First-principles data

Compound; Space group; Theory; Result
tetragonal K3Mg2Cl7 (001); I4/mmm, tetragonal; r2SCAN+rVV10; valence band maximum below the vacuum level 6.60 eV
GaAl4Sb5; Imm2; r2SCAN+rVV10; average volume per atom 29.1 Å^3/atom